## tetragonal lithium vanadium phosphide (Li2VP2) [P-4m2]
r2SCAN results
ΔH_f: -0.5 eV/atom

## tetragonal OsK2O2Cl4 [I4/mmm]
rev-vdW-DF2 results
ΔH_f: -1.4 eV/atom

## tetragonal magnesium aluminum sulfide (MgAl2S4) [I-42m]
PBEsol results
ΔH_f: -1.2 eV/atom

## rhombohedral Be2Ti3C2N2 [R-3m]
r2SCAN results
ΔH_f: -1.2 eV/atom

## cubic ScPt intermetallic [P2_13]
r2SCAN results
ΔH_f: -1.2 eV/atom
measured: ScPt (phase not stated): formation enthalpy -209.6 kJ/mol (298 K, high temperature calorimetry)

## hexagonal lanthanum nickel hydride (LaNi2H4) [P6/mmm]
r2SCAN results
ΔH_f: -0.3 eV/atom

## rhombohedral sodium copper phosphide (Na3Cu3P2) [R-3m]
r2SCAN+rVV10 results
ΔH_f: -0.4 eV/atom

## monoclinic CdGeO3 [C2/c]
HSE06 results
ΔH_f: -1.5 eV/atom